Simulation summary

nitrided SiO2 on 4H-SiC(11-20), Si atom (bonded to 1 N at 1.89 Å and 2 C at 2.05 to 2.08 Å; 0.0 Å from the defect's centre; 0.4 Å into the 4H-SiC from the interface) at a Si dangling bond (backed by two C and one N) (charge -1; 0.4 Å into the 4H-SiC from the interface) in a stack by r²SCAN ΔSCF on HSE06 geometries (remark: atoms' shifts narrowly missed their lab check; one small model of the interface; the frozen core made Si's shifts 12% too large in test molecules) -> Si 2p XPS peak shift toward higher binding energy relative to the mean line inside defect-free 4H-SiC -1.61 eV
SiO2 film on the Si(110) substrate, Si atom (bonded to 3 O at 1.62 to 1.64 Å and 1 Si at 2.43 Å; 1.8 Å from the defect's centre; 0.6 Å into the Si from the interface) at a Si vacancy (charge +1; spin moment 1 μB; 1.0 Å into the Si from the interface) in a stack by r²SCAN ΔSCF on HSE06 geometries (remark: atoms' shifts narrowly missed their lab check; one small model of the interface; the mean of any spin-split line; atoms move off their sites; the frozen core made Si's shifts 12% too large in test molecules) -> EB(Si 2p, with defect) − EB(Si 2p, same atom without defect) 2.52 eV
Si, substitutional Te neighboring substitutional Al, charge +1, atom: Si with 3 Si at 2.34 to 2.35 Å and 1 Te at 2.60 Å, 2.6 Å from the defect by PBEsol ΔSCF on r²SCAN geometries (remark: such values missed their lab check; one k-point can split like atoms by about 0.3 eV; the frozen core may make Si's shifts 10 to 20% too large) -> Si 2p binding energy shift with respect to the pristine bulk 0.88 eV
La-doped HfO2/SiO2 gate stack on Si(001), Si atom (bonded to 5 O at 1.61 to 1.82 Å; 0.3 Å into the amorphous HfO2 from the SiO2/HfO2 interface nearest the channel's lower face) in a stack by r²SCAN ΔSCF on HSE06 geometries (remark: atoms' shifts narrowly missed their lab check; one small model of the interface; the frozen core made Si's shifts 12% too large in test molecules; includes this model's interface dipole) -> Si 2p chemical shift from the average binding energy in the bulk-like region of the elemental Si 4.09 eV